Simulation summary

| Compound | Symmetry | System | Functional | Energy of substitution [eV] |
|---|---|---|---|---|
| hexagonal In3Rh2Ti3 | P-62m | Ta_Ti, 1/9 substitution | DFT-PBEsol | 0.95 |